Calculated properties

Calculations on Al4NPAs2 [Pmm2] with GAM yield a volume of 19.1 Å³ per atom.
With PBEsol, we obtain for CdZn4S3Se2 [I-4m2] an energy of formation of -0.71 eV per atom.